Computed values

| compound | space group | case | experiment | theory | result |
|---|---|---|---|---|---|
| Cd3Hg2Te5 | Cm | - | - | HSE06 hybrid DFT | theoretical widest gap near the Fermi level 0.792 eV; theoretical gap between filled and empty levels 0.792 eV |
| ilmenite-type ZnTiO3 | R-3 | Rh substituting for Ti, 1 in 8 | undoped ZnTiO3 (R-3): band gap = 3.1 eV | DFT (PBEsol) | theoretical widest gap near the Fermi level 1.754 eV; theoretical gap between filled and empty levels 0.000 eV |
| Cu2ZnGeS3Te | Cm | - | - | DD-RSH-CAM | theoretical widest gap near the Fermi level 1.351 eV; theoretical gap between filled and empty levels 1.351 eV |
| CaSc2SiN4 | Cmcm | neutral Sc vacancy (VSc), 48-atom cell | - | HSE06 hybrid DFT | theoretical widest gap near the Fermi level 0.905 eV; theoretical gap between filled and empty levels 0.000 eV; net spin moment of the cell 3 μB; largest spin moment on one atom 0.560 μB |